Computed values

According to HSE06, a substitutional Fe impurity at the Si site in 4H-silicon carbide [P6₃mc] (4H polytype, charge +2, spin 1, on the hexagonal site of Si, about C3v symmetry) (remark: may be spin-contaminated) has an integrated spin density summed over all C sites of -0.97 electrons, an integrated spin density summed over all Fe sites of 2.83 electrons and an integrated spin density summed over all Si sites of 0.14 electrons.